Calculated properties

Task: estimate the PBEsol ΔSCF on r2SCAN+rVV10 geometries result for an N atom (in C12H34N4Zr; bonded to H, 2 C and Zr; donating an H bond to O) of reacted Zr(NEtMe)4 (turned into C12H34N4Zr (with H2 from the slab, on O)) on a-SiO$_{2}$ with OH coverage of 4.1 nm⁻² (coverage = 0.69/nm2) (remark: not checked against measurements; one small patch, and a learned potential made the glass; the surface is metastable, as it has a lower form; other products may be lower).
Answer: ΔE$_{B}$(N 1s) relative to N bound to 2 C and Zr in TEMAZr vapor 2.35 eV